Computed values

Formula; Space group; System; Functional; Volume [Å³ per atom]
La2Ir3CuGa4; P-4m2; -2% (110) biaxial strain; DFT (r2SCAN); 19
BaZrN2; R-3m; -; AM05; 15